Q: What does r2SCAN+rVV10 with HSE06 band edges give for a PtTe$_2$/Mo$_{0.75}$W$_{0.25}$Se$_2$ heterobilayer (remark: this method failed a lab check: barrier for holes)?
A: The hole barrier from the lower sheet into the upper is -0.975 eV.

Q: What does r2SCAN+rVV10 with HSE06 band edges give for Mo0.5W0.5Te2 on HfSe2 (remark: this method failed a lab check: barrier for holes)?
A: The hole barrier from the lower sheet into the upper is -0.876 eV.

Q: What does r2SCAN+rVV10 with HSE06 band edges give for CdI2 on PtSeS (remark: this method failed a lab check: barrier for holes)?
A: The hole barrier from the lower sheet into the upper is 0.0109 eV.

Q: What does r2SCAN+rVV10 with HSE06 band edges give for Mo0.5W0.5Te2 on MoSeS (remark: this method failed a lab check: barrier for holes)?
A: The hole barrier from the lower sheet into the upper is -1.28 eV.

Q: What does r2SCAN+rVV10 with HSE06 band edges give for PbI2 on MoSeTe (remark: this method failed a lab check: barrier for holes)?
A: The hole barrier from the lower sheet into the upper is 1.80 eV.

Task: estimate the r2SCAN+rVV10 with HSE06 band edges result for a PbO/BiOI heterobilayer (remark: this method failed a lab check: barrier for holes).
Answer: hole barrier from the lower sheet into the upper -1.39 eV

Task: estimate the r2SCAN+rVV10 with HSE06 band edges result for a MgBr$_2$/MoSeTe heterobilayer (remark: this method failed a lab check: barrier for holes).
Answer: hole barrier from the lower sheet into the upper 3.09 eV

Q: What does r2SCAN+rVV10 with HSE06 band edges give for a Cu$_2$WS$_4$/BiITe heterobilayer (remark: this method failed a lab check: barrier for holes)?
A: The hole barrier from the lower sheet into the upper is 0.535 eV.

Task: estimate the r2SCAN+rVV10 with HSE06 band edges result for a BiClTe/MoTe$_2$ heterobilayer (remark: this method failed a lab check: barrier for holes).
Answer: hole barrier from the lower sheet into the upper 0.904 eV

Q: What does r2SCAN+rVV10 with HSE06 band edges give for a ZrNI/InSe heterobilayer (remark: this method failed a lab check: barrier for holes)?
A: The hole barrier from the lower sheet into the upper is -1.04 eV.

Task: estimate the r2SCAN+rVV10 with HSE06 band edges result for a WS$_2$/SnSe$_2$ heterobilayer (remark: this method failed a lab check: barrier for holes).
Answer: hole barrier from the lower sheet into the upper -0.640 eV

Task: estimate the r2SCAN+rVV10 with HSE06 band edges result for a MgI$_2$/ZrSe$_2$ heterobilayer (remark: this method failed a lab check: barrier for holes).
Answer: hole barrier from the lower sheet into the upper 0.774 eV